Calculated properties

Calculations on the reaction BuSH → SBu* + H* (by S-H scission; BuSH = butanethiol) on amorphous HfO₂ with 6.7 OH per 100 Å² of surface (lateral cell area: 1.19 nm²) with r2SCAN+rVV10 (remark: this method missed its lab check on barriers; one patch of a glass that a learned potential made) yield a barrier height measured from the adsorbed state of 0.27 eV and an apparent barrier (transition state vs. separated reactants) of -0.84 eV.
With PBE0-D3(BJ)/SMD//B3LYP-D4, we obtain for Ge–H bond scission by OH⁻(aq) in the GeH(GeH₃)₂-H cluster model of germanium (no further explicit waters, etchant at 1 mol/L, direct path with no adduct) (remark: this method missed its lab check; rough, as its top isn't a saddle; with so few waters the separated reactants lie too high, so the etchant seems too reactive; ωB97M-V's barriers for Ge and SiGe are far above those from measured etch rates) a ΔG‡(25 °C, largest rise from reactants or any earlier minimum) of 82.9 kJ/mol and a common logarithm of the transition-state theory (TST) rate per bond per second in 1 molar etchant at 25 °C of -1.7.
Calculations on the gas-phase reaction [Cd(OEt)2]2 → 2 Cd(OEt)2 with PBE0-D3(BJ) (remark: not checked against measurements) yield an enthalpy of dissociation at 298 K of 144.7 kJ/mol and a reaction entropy at 298 K and 1 bar of 169 J/(mol K).
With transition-state theory on HSE06-D3(BJ)//r2SCAN+rVV10, we obtain for bis(ethylcyclopentadienyl)ruthenium adsorbed on a full inhibitor layer of benzoic acid (bound by PhCOOH + NH2* → C7H5O2* + NH3; 4.3 per nm²) on amorphous Si₃N₄ film surface with NH₂ and NH site densities of 4.3 and 4.3 nm⁻², respectively (1.16 nm² slab cell, gas phase at 10 Pa) (remark: not checked against measurements; one patch of a glass that a learned potential made; the slab has a lower form; with estimated vibrations) a log10 θ_eq of the intact molecule at 250 °C, neglecting reactions of -8.0.